{"compound": "orthorhombic GdCrO₃ (gadolinium chromite)", "space_group": "Pnma", "system": "(1 0 0)-oriented surface, 11.0 Å slab", "method": "PBEsol", "remark": "not the ground state", "IP [eV]": 3.9}
{"compound": "HgZnS2", "system": "(11-20) film, about 8 Å thick (on the ordered crystal's own axes)", "method": "PBEsol+D3(BJ)", "IP [eV]": 5.9}
{"compound": "tetragonal Ga₂GeSe(1 1 0) surface", "space_group": "I4̄2d", "system": "10.1 Å slab", "method": "r2SCAN", "IP [eV]": 5.0}
{"compound": "BaCdBiF", "space_group": "P4/nmm", "system": "(100) surface, 9.3 Å film", "method": "PBEsol", "IP [eV]": 3.0}
{"compound": "orthorhombic Sc₂S₃ (scandium(III) sulfide)", "space_group": "Fddd", "system": "(1 0 0)-oriented surface, 3.7 Å slab", "method": "HSE06", "IP [eV]": 6.7}
{"compound": "rhombohedral CdPb₃Te₄(112̄0) surface", "space_group": "R3̄m", "system": "11.2 Å slab", "method": "r2SCAN", "IP [eV]": 4.9}
{"compound": "R-niobium pentoxide(0 1 0) surface", "system": "9.6 Å slab", "method": "r2SCAN+D3(BJ)", "IP [eV]": 6.6, "experiment": "Nb2O5 (phase not stated): ionisation energy 7.79 eV"}
{"compound": "rhombohedral AsTe₂Tl(112̄0) surface", "space_group": "R3m", "system": "4.2 Å slab", "method": "HSE06", "IP [eV]": 5.3}
{"compound": "orthorhombic CaMg₂S₃(0 1 0) surface", "space_group": "Immm", "system": "10.8 Å slab", "method": "LDA", "IP [eV]": 5.4}
{"compound": "Pt3S2Te2Se2", "system": "sheet", "method": "SCAN", "IP [eV]": 5.3}
{"compound": "monoclinic Sr₂YTaO₆ (strontium yttrium tantalate)", "space_group": "P2₁/c", "system": "(0 1 0)-oriented surface, 11.7 Å slab", "method": "PBEsol", "IP [eV]": 5.7}
{"compound": "orthorhombic ZnP₂ (zinc diphosphide)", "space_group": "Pna2₁", "system": "(1 0 0)-oriented surface, 18.4 Å slab", "method": "PBEsol+D3(BJ)", "IP [eV]": 5.0}
{"compound": "orthorhombic Ge₃Sn(1 1 0) surface", "space_group": "Pmm2", "system": "film thickness: 3.5 Å, termination: H", "method": "r2SCAN", "IP [eV]": 5.9}
{"compound": "InGaPSb", "space_group": "P3m1", "system": "(11-20) surface, 6.3 Å film", "method": "LDA", "IP [eV]": 5.0}
{"compound": "rhombohedral Cd₂S₂Te₃Zn₃(112̄0) surface", "space_group": "R3m", "system": "8.4 Å slab", "method": "PBEsol", "IP [eV]": 5.4}
{"compound": "ZrSnTe4", "space_group": "Imma", "system": "(110) surface, 8.4 Å film", "method": "HSE06", "remark": "doubtful: this k-mesh is coarse for a metal", "IP [eV]": 5.7}
{"compound": "tetragonal FrLiMgTe₂(1 0 0) surface", "space_group": "I4̄m2", "system": "11.5 Å slab", "method": "r2SCAN+D3(BJ)-ATM", "remark": "doubtful: the cells may differ in a second way, such as a distortion that only some of them made, so their differences needn't come from the stated change", "IP [eV]": 4.5}
{"compound": "orthorhombic CdMgSSe(1 0 0) surface", "space_group": "Pmn2₁", "system": "6.2 Å slab", "method": "PBEsol", "IP [eV]": 6.0}
{"compound": "SrCuInS3", "space_group": "P21/m", "system": "(001) surface, 8.1 Å film", "method": "PBEsol", "IP [eV]": 4.8}
{"compound": "trigonal HfS₆Sn₂", "space_group": "P3̄1m", "system": "two-dimensional (2D) nanosheet, 3 monolayers", "method": "HISS", "IP [eV]": 7.9}
{"compound": "Sr2Sb2Te", "space_group": "I4/mmm", "system": "(101) surface, 8.3 Å film", "method": "r2SCAN+SOC", "IP [eV]": 2.7}
{"compound": "YRuO4", "space_group": "P21/c", "system": "(001) surface, 7.2 Å film", "method": "HISS+SOC", "IP [eV]": 6.0}
{"compound": "hexagonal CuKTe(112̄0) surface", "space_group": "P6₃/mmc", "system": "4.4 Å slab", "method": "HSE06", "IP [eV]": 4.6}
{"compound": "HgPF6Br", "system": "sheet", "method": "SG4", "remark": "doubtful", "IP [eV]": 9.8}